The V_Al–He complex in cubic gold dialuminide (AuAl2) in Fm-3m, #225 (He with 7 Al and 6 Au neighbors) was studied in PBEsol on rescaled r²SCAN geometries (remark: not checked against measurements; a site further from the vacancy may bind it more), where its binding energy of interstitial He to the vacancy (positive if they attract, without zero-point energy) equals 0.01 eV and its binding energy of interstitial He to the vacancy (positive if they attract, with zero-point energy from r2SCAN) equals 0.02 eV.